{"formula": "polar orthorhombic (Pca21) HfO2 with Al on 6.25% of the cation sites and compensating vacancies on 1.56% of the O sites", "case": "stress-free, one quasi-random Hf30Al2O63 cell, uniform polarization reversal with the polar and spacer layers swapping roles", "xc": "r2SCAN+rVV10", "remark": "this method missed its lab check; another path to the same state is lower; real films switch at far lower fields", "ideal coercive field from the steepest point of the switching energy profile, forward [MV/cm]": 14.5, "intrinsic coercive field from the maximum slope of the switching path, backward [MV/cm]": 10.9}